First-principles data

We ran DFT-HSE06 on Mo<sub>Sn</sub> in cubic SnS<sub>2</sub> (#227) (1/16 substitution) and found that its lattice parameter a is 10.41 Å, its mean dopant-site bond length (CN = 6) is 2.461 Å and its change in average atomic volume is -0.318 %.
When monoclinic PdSr (#12) is calculated with DFT-PBEsol, the lattice parameter a is 7.721 Å, the lattice parameter b is 4.458 Å, the c is 7.986 Å, the D<sub>calc</sub> is 4.948 g/cm³, the average nearest-neighbour interatomic distance is 2.877 Å and the average bond length from Pd to its 3 closest atoms is 2.574 Å.
When Sb substituting for Sn (site 2 of 2) in Sn3GeO8 (C222) (1 in 9) is calculated with DFT-r2SCAN, the lattice parameter a is 5.560 Å, the lattice parameter b is 10.01 Å, the c is 5.571 Å, the mean dopant-site bond length (CN = 6) is 2.027 Å and the change in average atomic volume is 1.344 %.
We ran DFT-r2SCAN on Cu3AsS4 (P-43m) and found that its lattice parameter a is 5.257 Å.
We ran DFT-r2SCAN on Hf substituting for Sr (8-fold site) in beta-Sr2SiO4 (P21/c) (1 in 8) and found that its lattice parameter a is 5.598 Å, its lattice parameter b is 7.091 Å, its c is 10.86 Å, its mean dopant-site bond length (CN = 8) is 2.457 Å and its change in average atomic volume is -2.236 %.
When P substituting for Sn in BiGaSnTe (R3m) (1 in 7) is calculated with r²SCAN+D3(BJ), the lattice parameter a is 4.253 Å, the c is 25.43 Å, the mean dopant-site bond length (CN = 4) is 2.595 Å and the change in average atomic volume is -2.459 %.
When trigonal AgScSe<sub>2</sub> (#164) is calculated with DFT-HSE06, the lattice parameter a is 3.895 Å, the c is 6.674 Å, the D<sub>calc</sub> is 5.885 g/cm³, the average nearest-neighbour interatomic distance is 2.761 Å and the separation of the closest pair of atoms is 2.720 Å. Experiment gives AgScSe2 (orthorhombic, AgErSe2 type, P212121) a density of 5.33 g/cm³ (X-ray density).
We ran DFT-r2SCAN on orthorhombic CsClF<sub>2</sub> (#58) and found that its lattice parameter a is 5.543 Å, its lattice parameter b is 7.642 Å and its c is 4.982 Å.
We ran DFT-r2SCAN on orthorhombic Sb<sub>4</sub>Se<sub>3</sub>Te<sub>3</sub> (#71) and found that its lattice parameter a is 4.235 Å, its lattice parameter b is 6.170 Å, its c is 22.54 Å, its D<sub>calc</sub> is 6.241 g/cm³, its average nearest-neighbour interatomic distance is 2.932 Å and its separation of the closest pair of atoms is 2.848 Å.
When Pb<sub>Pd</sub> in tetragonal CuPdPtFe (#119) (1/8 substitution) is calculated with DFT-r2SCAN, the lattice parameter a is 3.943 Å, the c is 7.134 Å, the mean dopant-site bond length (CN = 12) is 2.774 Å and the change in average atomic volume is 2.061 %.
When monoclinic Sn<sub>3</sub>In<sub>2</sub>Ba<sub>3</sub> (#11) is calculated with DFT-r2SCAN, the lattice parameter a is 5.024 Å, the lattice parameter b is 16.90 Å and the c is 7.071 Å.
When rhombohedral Al<sub>2</sub>BiLaO<sub>6</sub> (#155) is calculated with DFT-r2SCAN, the lattice parameter a is 5.363 Å and the c is 13.04 Å.